{"formula": "germanium (100) surface, initially bare with p(2×2) buckled dimers, with 9.4 × 10¹⁴ I atoms/cm² adsorbed", "case": "1.28 nm^2 surface supercell", "xc": "r²SCAN+rVV10", "remark": "a rebuilt layer, which a real surface needn't reach", "pre-modification mean Bader charge of surface Ge that becomes bonded to 1 added I [e]": -0.03, "mean net atomic charge (Bader) after modification, surface Ge with 1 added I neighbours [e]": 0.25, "mean Ge–Ge back-bond length before modification, for back bonds that stay intact, surface Ge bonded to 1 of the added I [Å]": 2.481, "avg. Ge-Ge back bond length, modified surface, intact bonds, surface Ge with 1 added I [Å]": 2.505}
{"formula": "initially bare CoSi2(111), ending in a Si-Co-Si trilayer, after adsorbing 12.8 O per nm²", "case": "1.10 nm² cell", "xc": "r²SCAN+rVV10", "remark": "a rebuilt layer, which a real surface needn't reach", "pre-modification mean Bader charge of surface Si that becomes bonded to 2 added O [e]": 0.41, "mean net atomic charge (Bader) after modification, surface Si with 2 added O neighbours [e]": 1.96, "d_bb(Si–Co), mean over intact back bonds, before modification, surface Si bonded to 2 added O [Å]": 2.265, "mean Si–Co back-bond length after modification, intact back bonds of surface Si bonded to 2 added O [Å]": 2.196}
{"formula": "initially bare tetragonal SrTiO3(001), SrO-ended, after replacing 7.4 O per nm² by 2 F each", "case": "1.21 nm² cell", "xc": "r²SCAN+rVV10", "remark": "a rebuilt layer, which a real surface needn't reach", "pre-modification mean Bader charge of surface Ti that becomes bonded to 1 added F [e]": 2.32, "mean net atomic charge (Bader) after modification, surface Ti with 1 added F neighbours [e]": 2.34, "d_bb(Ti–O), mean over intact back bonds, before modification, surface Ti bonded to 1 added F [Å]": 1.957, "mean Ti–O back-bond length after modification, intact back bonds of surface Ti bonded to 1 added F [Å]": 1.946}
{"formula": "niobium (110) surface, bare before adsorption, with 9.8 × 10¹⁴ O atoms/cm² adsorbed", "case": "0.92 nm^2 surface supercell", "xc": "r²SCAN+rVV10", "pre-modification mean Bader charge of surface Nb that becomes bonded to 2 added O [e]": -0.10, "mean net atomic charge (Bader) after modification, surface Nb with 2 added O neighbours [e]": 0.72, "mean Nb–Nb back-bond length before modification, for back bonds that stay intact, surface Nb bonded to 2 of the added O [Å]": 2.827, "avg. Nb-Nb back bond length, modified surface, intact bonds, surface Nb with 2 added O [Å]": 2.860}